4H-SiC, S_{C}–V_{Si} complex, 4H polytype, charge -1, spin 1/2, on the hexagonal site of C and the quasi-cubic site of Si, about C1 symmetry, nucleus: Si with 4 C at 1.84 to 1.91 Å, 1.84 Å from the atom with the most spin; r²SCAN on HSE06 geometries; spin density integrated over the atom's Voronoi cell 0.001 electrons
m-HfO2, Ba_{Hf}–F_{i} complex, charge 0, spin 1/2, about C1 symmetry, nucleus: Hf with 7 O at 2.05 to 2.26 Å, 2.23 Å from the atom with the most spin; DD-PBE0 on HSE06 geometries (remark: a lower, rearranged state exists); spin density integrated over the atom's Voronoi cell -0.008 electrons
HfZrO4 [Pc], W_{Hf}–O_{i} complex, polar orthorhombic phase, Hf and Zr in alternate (001) planes, charge -2, spin 1, about C1 symmetry, nucleus: Hf with 7 O at 2.04 to 2.25 Å, 3.59 Å from the atom with the most spin; PBEsol on HSE06 geometries; spin density integrated over the atom's Voronoi cell 0.005 electrons
monoclinic ZrO2 [P21/c], Nb_{Zr}, charge -1, spin 1, about C1 symmetry, nucleus: Zr with 7 O at 2.05 to 2.29 Å, 3.43 Å from the atom with the most spin; r²SCAN on HSE06 geometries; spin density integrated over the atom's Voronoi cell 0.018 electrons
diamond cubic Si [Fd-3m], Se_{Si}–Se_{Si} complex, charge +1, spin 1/2, about D3d symmetry, nucleus: Si with 4 Si at 2.35 to 2.36 Å, 5.86 Å from the atom with the most spin, mean of 12 alike; PBEsol on HSE06 geometries (remark: probably depends on the cell's size; sensitive to the k-mesh); spin density integrated over the atom's Voronoi cell 0.006 electrons
α-quartz SiO2 [P3221], B_{Si}–Na_{i} complex, charge +1, spin 1/2, about C1 symmetry, nucleus: Si with 4 O at 1.59 to 1.67 Å, 1.67 Å from the atom with the most spin; r²SCAN on HSE06 geometries (remark: not fully relaxed); spin density integrated over the atom's Voronoi cell -0.010 electrons
zinc-blende SiGe [F-43m], interstitial Mn, an ordered alloy, charge +2, spin 5/2, about Td symmetry, nucleus: Si with 4 Ge at 2.40 Å, 4.63 Å from the atom with the most spin, mean of 12 alike; r²SCAN on HSE06 geometries; spin density integrated over the atom's Voronoi cell 0.007 electrons